Relaxed structures from a DFT study of IrSi (Pnma); MnP-type structure, axes b < a < c, in shear on (001) along [010]

They can include metastable forms, forms that only their symmetry keeps from distorting, and reference structures, such as a clean host or a free molecule. Many lattices were held, and may come from another functional.

The crystal (IrSi), relaxed in r2SCAN with its shear strain held at 1.4% and its other strains free:
{"group": "P2_1/c", "cell": {"a": 3.249, "b": 5.541, "c": 7.024, "beta": 116.75}, "sites": [["Ir", "4e", 0.0436, 0.5014, 0.7946], ["Si", "4e", 0.3157, 0.1816, 0.063]]}

The crystal (IrSi), relaxed in r2SCAN with its shear strain held at 3.5% and its other strains free:
{"group": "P2_1/c", "cell": {"a": 3.247, "b": 5.542, "c": 6.97, "beta": 115.74}, "sites": [["Ir", "4e", 0.4583, 0.0012, 0.7057], ["Si", "4e", 0.1806, 0.6819, 0.4372]]}

The crystal (IrSi), relaxed in r2SCAN with its shear strain held at 7% and its other strains free:
{"group": "P2_1/c", "cell": {"a": 3.234, "b": 5.544, "c": 6.897, "beta": 113.91}, "sites": [["Ir", "4e", 0.0375, 0.5002, 0.7936], ["Si", "4e", 0.3246, 0.183, 0.0618]]}

The crystal (IrSi), relaxed in r2SCAN with its shear strain held at 10.5% and its other strains free:
{"group": "P2_1/c", "cell": {"a": 3.203, "b": 5.55, "c": 6.851, "beta": 111.8}, "sites": [["Ir", "4e", 0.03, 0.002, 0.7922], ["Si", "4e", 0.3273, 0.1846, 0.5597]]}

The crystal (IrSi), relaxed in r2SCAN with its shear strain held at 14% and its other strains free:
{"group": "P2_1/c", "cell": {"a": 3.096, "b": 5.576, "c": 6.901, "beta": 108.74}, "sites": [["Ir", "4e", 0.0049, 0.0101, 0.2888], ["Si", "4e", 0.3164, 0.187, 0.053]]}

The crystal (IrSi), relaxed in r2SCAN with its shear strain held at 12.25% and its other strains free:
{"group": "P2_1/c", "cell": {"a": 3.167, "b": 5.559, "c": 6.855, "beta": 110.48}, "sites": [["Ir", "4e", 0.0217, 0.0048, 0.2909], ["Si", "4e", 0.3251, 0.1856, 0.0574]]}

The crystal (IrSi), relaxed in r2SCAN with its shear strain held at 17.5% and its other strains free:
{"group": "P2_1/c", "cell": {"a": 3.022, "b": 5.593, "c": 6.926, "beta": 106.14}, "sites": [["Ir", "4e", 0.0181, 0.5146, 0.2145], ["Si", "4e", 0.3114, 0.1904, 0.0476]]}

The crystal (IrSi), relaxed in r2SCAN with its shear strain held at 12.95% and its other strains free:
{"group": "P2_1/c", "cell": {"a": 3.136, "b": 5.567, "c": 6.873, "beta": 109.76}, "sites": [["Ir", "4e", 0.4849, 0.5074, 0.2098], ["Si", "4e", 0.1786, 0.686, 0.4444]]}

The crystal (IrSi), relaxed in PBEsol with its shear strain held at 1.4% and its other strains free:
{"group": "P2_1/c", "cell": {"a": 3.224, "b": 5.534, "c": 7.016, "beta": 116.55}, "sites": [["Ir", "4e", 0.0446, 0.5038, 0.7956], ["Si", "4e", 0.3151, 0.1825, 0.0623]]}

The crystal (IrSi), relaxed in PBEsol with its shear strain held at 3.5% and its other strains free:
{"group": "P2_1/c", "cell": {"a": 3.219, "b": 5.535, "c": 6.964, "beta": 115.52}, "sites": [["Ir", "4e", 0.0427, 0.5035, 0.7953], ["Si", "4e", 0.3189, 0.1829, 0.0619]]}

The crystal (IrSi), relaxed in PBEsol with its shear strain held at 7% and its other strains free:
{"group": "P2_1/c", "cell": {"a": 3.203, "b": 5.538, "c": 6.893, "beta": 113.63}, "sites": [["Ir", "4e", 0.0384, 0.5026, 0.7945], ["Si", "4e", 0.3244, 0.1842, 0.0607]]}

The crystal (IrSi), relaxed in PBEsol with its shear strain held at 10.5% and its other strains free:
{"group": "P2_1/c", "cell": {"a": 3.161, "b": 5.546, "c": 6.856, "beta": 111.4}, "sites": [["Ir", "4e", 0.0302, 0.5001, 0.7929], ["Si", "4e", 0.327, 0.1861, 0.058]]}

The crystal (IrSi), relaxed in PBEsol with its shear strain held at 14% and its other strains free:
{"group": "P2_1/c", "cell": {"a": 3.033, "b": 5.571, "c": 6.933, "beta": 108.11}, "sites": [["Ir", "4e", 0.0024, 0.009, 0.2887], ["Si", "4e", 0.3181, 0.1901, 0.0502]]}

The crystal (IrSi), relaxed in PBEsol with its shear strain held at 17.5% and its other strains free:
{"group": "P2_1/c", "cell": {"a": 2.973, "b": 5.587, "c": 6.937, "beta": 105.68}, "sites": [["Ir", "4e", 0.0181, 0.5136, 0.2141], ["Si", "4e", 0.3183, 0.1937, 0.0455]]}

The crystal (IrSi), relaxed in PBEsol with its shear strain held at 8.75% and its other strains free:
{"group": "P2_1/c", "cell": {"a": 3.187, "b": 5.541, "c": 6.868, "beta": 112.59}, "sites": [["Ir", "4e", 0.0351, 0.5016, 0.7938], ["Si", "4e", 0.3263, 0.185, 0.0596]]}

The crystal (IrSi), relaxed in PBEsol with its shear strain held at 11.3% and its other strains free:
{"group": "P2_1/c", "cell": {"a": 3.141, "b": 5.551, "c": 6.86, "beta": 110.76}, "sites": [["Ir", "4e", 0.0265, 0.0013, 0.2922], ["Si", "4e", 0.3264, 0.1867, 0.0568]]}

The crystal (IrSi), relaxed in PBEsol with its shear strain held at 13.05% and its other strains free:
{"group": "P2_1/c", "cell": {"a": 3.063, "b": 5.566, "c": 6.913, "beta": 108.94}, "sites": [["Ir", "4e", 0.0103, 0.0068, 0.2899], ["Si", "4e", 0.32, 0.1888, 0.0522]]}

The crystal (IrSi), relaxed in PBEsol with its shear strain held at 12.11% and its other strains free:
{"group": "P2_1/c", "cell": {"a": 3.107, "b": 5.559, "c": 6.88, "beta": 109.95}, "sites": [["Ir", "4e", 0.02, 0.0038, 0.2914], ["Si", "4e", 0.3239, 0.1875, 0.0549]]}

The crystal (IrSi), relaxed in RPBE with its shear strain held at 1.4% and its other strains free:
{"group": "P2_1/c", "cell": {"a": 3.287, "b": 5.594, "c": 7.096, "beta": 116.79}, "sites": [["Ir", "4e", 0.4565, 0.0017, 0.2056], ["Si", "4e", 0.1842, 0.682, 0.9369]]}

The crystal (IrSi), relaxed in RPBE with its shear strain held at 3.5% and its other strains free:
{"group": "P2_1/c", "cell": {"a": 3.283, "b": 5.594, "c": 7.042, "beta": 115.77}, "sites": [["Ir", "4e", 0.0417, 0.5015, 0.2942], ["Si", "4e", 0.3196, 0.1823, 0.5628]]}

The crystal (IrSi), relaxed in RPBE with its shear strain held at 7% and its other strains free:
{"group": "P2_1/c", "cell": {"a": 3.268, "b": 5.597, "c": 6.968, "beta": 113.91}, "sites": [["Ir", "4e", 0.4623, 0.0005, 0.2066], ["Si", "4e", 0.175, 0.6836, 0.9383]]}

The crystal (IrSi), relaxed in RPBE with its shear strain held at 10.5% and its other strains free:
{"group": "P2_1/c", "cell": {"a": 3.232, "b": 5.605, "c": 6.924, "beta": 111.76}, "sites": [["Ir", "4e", 0.4701, 0.5016, 0.208], ["Si", "4e", 0.1725, 0.6853, 0.4407]]}

The crystal (IrSi), relaxed in RPBE with its shear strain held at 14% and its other strains free:
{"group": "P2_1/c", "cell": {"a": 3.114, "b": 5.635, "c": 6.985, "beta": 108.59}, "sites": [["Ir", "4e", 0.4975, 0.511, 0.7117], ["Si", "4e", 0.1844, 0.6879, 0.9481]]}

The crystal (IrSi), relaxed in RPBE with its shear strain held at 13.13% and its other strains free:
{"group": "P2_1/c", "cell": {"a": 3.144, "b": 5.629, "c": 6.966, "beta": 109.39}, "sites": [["Ir", "4e", 0.0105, 0.0094, 0.2895], ["Si", "4e", 0.319, 0.187, 0.054]]}

The crystal (IrSi), relaxed in RPBE with its shear strain held at 12.25% and its other strains free:
{"group": "P2_1/c", "cell": {"a": 3.188, "b": 5.617, "c": 6.935, "beta": 110.36}, "sites": [["Ir", "4e", 0.4794, 0.5055, 0.7093], ["Si", "4e", 0.1755, 0.6863, 0.9434]]}
